Simulation summary

β-magnesium arsenide was studied in r²SCAN (remark: without LO-TO splitting), where its highest Γ-point phonon frequency equals 292 1/cm.
Within r²SCAN, MoTeO6 in R-3 is found to have a vib. free energy (50 K) of 75 meV atom⁻¹, a vib. free energy (100 K) of 74 meV atom⁻¹, a vib. free energy (200 K) of 67 meV atom⁻¹, a vib. free energy (298 K) of 53 meV atom⁻¹, a vib. free energy (600 K) of -24 meV atom⁻¹ and a vib. free energy (1000 K) of -180 meV atom⁻¹.
tetragonal Sr$_2$Bi$_2$Ti$_2$OF$_2$ in No. 139 was studied in r²SCAN (remark: In frozen waves, with the same functional and other k-points, the mode nearest to the one at 444 cm⁻¹ lies at 464, so that frequency is doubtful), where its Δa/a (%) per 1% ΔV/V equals 0.19 and its percent change in lattice parameter c per 1% change in volume equals 0.61.
Within r²SCAN, CuAl5Se8 in F-43m (at 600 K) is found to have an ω at 50% κ$_{ph}$ accumulation of 47 1/cm and an ω at 90% κ$_{ph}$ accumulation of 127 1/cm.